First-principles data

At the LAK on r2SCAN geometries level, an O atom (bonded to 2 In and 1 Ga; 2.96 Å from the defect) at an O vacancy holding one H (charge -1; as H on metal; the missing O was bonded to 3 In and 1 Zn; nearest metals Zn at 1.5 Å, Zn at 1.7 Å, Zn at 1.8 Å, Zn at 2.4 Å and Zn at 3.2 Å) in InGaZnO4 in the amorphous state (remark: such values missed their lab check; a learned potential made the glass; metals trap two of the electrons, and in HSE06 such forms are almost never as stable as charge +1; includes a lasting rearrangement of the glass) shows a quadrupole coupling C_Q of ¹⁷O of 2.96 MHz.
At the DD-PBE0 on HSE06 geometries level, the Al-B pair (Al_Si–B_Si) in low quartz (SiO2) (charge -1, spin 1/2, about C1 symmetry, nucleus: O with 1 B at 1.44 Å and 1 Si at 1.59 Å, 2.35 Å from the atom with the most spin) (remark: HSE06, which gave the structure, may spread the hole too far) shows an isotropic ¹⁷O hyperfine coupling a of -4.23 MHz, an axial ¹⁷O hyperfine coupling b (A∥ = a + 2b) of -6.64 MHz, a quadrupole coupling eQVzz/h of ¹⁷O of -6.34 MHz and a net spin on the atom (in its Voronoi cell) of 0.032 electrons.
At the r2SCAN+rVV10 level, a free-standing (010) film of 6 cation layers cut from polar orthorhombic (Pca21) HfO2 (polar axis c, in-plane lattice relaxed, with areas as cut, bare) (remark: not checked against measurements; the k-mesh can miss a band edge) shows an ionisation energy (mean of both faces) of 7.49 eV, an electron affinity (mean of both faces) of 3.20 eV and a computed band gap (counting any surface states) of 4.30 eV.
According to rev-vdW-DF2, an ordered monolayer of the carboxylic acid C12H24O2 (R-COOH → RCOO* + ½ H2, R = undecyl) on clean ruthenium (0001) surface (4.54 molecules/nm², 2 per cell) (remark: not checked against measurements) has a reaction energy per molecule (from the uncoated surface and the gas, negative if favourable) of -2.26 eV, a reaction energy per area (from the uncoated surface and the gas, negative if favourable) of -10.3 eV/nm² and a work function of the uncoated surface of 5.34 eV.